Calculated properties

cubic VFe2Cd (Fm-3m) | PBEsol (remark: doubtful) | elastic-constant Debye temperature T_D: 346.6 K
cubic ordered K0.25Na0.75F (Pm-3m) | PBEsol | elastic-constant Debye temperature T_D: 419.7 K
hexagonal cadmium monosulfide (CdS) (P6_3/mmc) | PET-OMAD-S (machine-learned potential) | elastic-constant Debye temperature T_D: 201.4 K; vs expt.: CdS (wurtzite, P63mc): Debye temperature 219 K (0 K)
hexagonal close-packed yttrium | PBEsol | elastic-constant Debye temperature T_D: 251.1 K; vs expt.: Debye temperature 256 K (hexagonal, low-temperature value)
wurtzite beryllium monoxide (P6_3mc) | PBEsol | elastic-constant Debye temperature T_D: 1242 K; vs expt.: Debye temperature 1173 K (approximate)
tetragonal TiMo2Al (P4/mmm) | PBEsol | elastic-constant Debye temperature T_D: 437.0 K
rhombohedral AlBP2 (R3m) | PBEsol | elastic-constant Debye temperature T_D: 687.6 K
ScSe (P63/mmc) | PW91 | elastic-constant Debye temperature T_D: 377.8 K